Calculated properties

## RuRh2Pt6 in C2/m
r2SCAN results
4d orbital population per Ru atom (occupied states): 7.1
occupied Ru 4d band center relative to the Fermi level: -3.01 eV
4d orbital population per Rh atom (occupied states): 8.2
occupied Rh 4d band center relative to the Fermi level: -2.81 eV
5d orbital population per Pt atom (occupied states): 8.9
occupied Pt 5d band center relative to the Fermi level: -3.77 eV

## CePtBi in F-43m
r²SCAN+rVV10 results
5d orbital population per Ce atom (occupied states): 2.2
centroid of the occupied Ce 5d PDOS (E_VBM = 0): -2.78 eV
4f orbital population per Ce atom (occupied states): 1.2
centroid of the occupied Ce 4f PDOS (E_VBM = 0): -0.37 eV
5d orbital population per Pt atom (occupied states): 8.9
centroid of the occupied Pt 5d PDOS (E_VBM = 0): -3.50 eV

## Ag₂PtLa₃ in Cmmm
r2SCAN results
4d orbital population per Ag atom (occupied states): 9.7
occupied Ag 4d band center relative to the Fermi level: -5.11 eV

## MgSrBaAsP in Cmc2₁
r²SCAN+rVV10 results
principal EFG component Vzz at the Ba site: 10.8 ×10²¹ V/m²
Ba quadrupolar asymmetry parameter ηQ: 0.63
Ba quadrupolar coupling constant CQ (absolute value): 61.4 MHz
maximum barium nuclear quadrupole resonance (NQR) frequency: 32.7 MHz
principal EFG component Vzz at the Sr site: 4.34 ×10²¹ V/m²
Sr quadrupolar asymmetry parameter ηQ: 0.32

## WBaO₄ in P2₁/m
HSE06 results
calculated smallest direct gap: 3.90 eV
calculated band gap including spin-orbit coupling: 3.83 eV
calculated min. direct gap (incl. SOC): 3.83 eV

## NpTl₃Br₆ in P2₁/c
r²SCAN+U results
volume: 37.4 A^3/atom

## Sc₄YAs₅ in Immm
r2SCAN results
dNN(Sc–As): 2.73 angstrom
dNN(Y–As): 2.78 angstrom

## Zr₂CrS₄ in C2/m
r2SCAN results
net spin moment: 0.00 Bohr magnetons per atom

## Sc4B3C4 in Cmmm
r2SCAN results
resistivity × MFP, worst axis: 42.0 ×10⁻¹⁶ Ω m²

## RbKSnSeS2 in P-1
r²SCAN+rVV10 results
K quadrupolar coupling constant CQ (absolute value): 1.05 MHz
maximum potassium nuclear quadrupole resonance (NQR) frequency: 0.524 MHz
principal EFG component Vzz at the Sn site: -13.0 ×10²¹ V/m²
Sn quadrupolar asymmetry parameter ηQ: 1
principal EFG component Vzz at the Se site: 38.6 ×10²¹ V/m²
Se quadrupolar asymmetry parameter ηQ: 0.06

## ScMnLi₂Se₄ in P2/m
HSE06 results
calculated bandgap Eg for a single spin orientation: 2.20 eV

## Sn₂SrBaSe₄ in P2/m
r²SCAN + spin-orbit coupling results
magnitude of the valence-band spin splitting: 0.00 meV
VB spin-splitting coefficient α: 0.00 eV Å
spin-splitting energy ΔE (CB): 0.00 meV
k-linear conduction-band spin-splitting coefficient: 0.00 eV Å

## CaZn5Ga2 in Immm
r2SCAN results
principal EFG component Vzz at the Ca site: -0.90 ×10²¹ V/m²
Ca quadrupolar asymmetry parameter ηQ: 0.64
Ca quadrupolar coupling constant CQ (absolute value): 0.884 MHz
maximum calcium nuclear quadrupole resonance (NQR) frequency: 0.181 MHz
principal EFG component Vzz at the Ga site: 2.19 ×10²¹ V/m²
Ga quadrupolar asymmetry parameter ηQ: 0.40

## Ba4LaRu3O12 in Cm
r2SCAN results
average QTAIM atomic volume of Ba: 23.6 Å^3
average QTAIM atomic volume of La: 17.5 Å^3
average QTAIM atomic volume of Ru: 10.1 Å^3
average QTAIM atomic volume of O: 13.5 Å^3

## NbAuCs₂S₄ in Fddd
r²SCAN+rVV10 shifted to the HSE06 gap results
index of refraction along a at a wavelength of 589 nm: 2.56
refractive index along the b axis at 589 nm: 2.40
refractive index for 589 nm light polarised parallel to the c-axis: 2.35

## Na₂CsBO₃ in Pmmn
r2SCAN results
electron effective mass: 0.43 m_e